rutile TiO2 with 4 In_Ti and 2 V_O per 8-f.u. cell, lowest arrangement found, stress-free, space group Imma, the ideal rutile cell's axes a ≤ b by PBEsol on r2SCAN+rVV10 geometries (remark: not checked against measurements; the rutile cell is probably only metastable) => site-averaged aa component of the In Born effective charge tensor 3.60 e, average Z*_bb(In) 3.60 e, ⟨Z*_cc⟩ of In 3.46 e, site-averaged aa component of the Ti Born effective charge tensor 4.28 e, average Z*_bb(Ti) 4.28 e, ⟨Z*_cc⟩ of Ti 5.54 e